Simulation summary

compound; case; functional; remark; E_seg relative to a substitutional site in bulk Ru (negative if bound) [eV]
Ag at the Σ7 (21-30)[0001] symmetric tilt grain boundary in hcp Ru; substituting for Ru 1.1 Å from the boundary plane, one solute atom per 0.61 nm²; DFT (r2SCAN); this method missed its lab check; -0.69